Simulation summary

Crystal, Symmetry, Case, Functional, Remark, "Slope of the formation energy with tensile biaxial strain in the (001) plane (charge -1, Fermi level at the valence band top) [meV/%]", "Slope of the formation energy with tensile strain under uniaxial stress along [100] (charge -1, Fermi level at the valence band top) [meV/%]"
monoclinic HfO2, P21/c, "Co on Hf's site, in its lowest form at each charge", DD-r²SCAN, the supercell may bias an open shell's anisotropy; not checked against measurements, 77, -17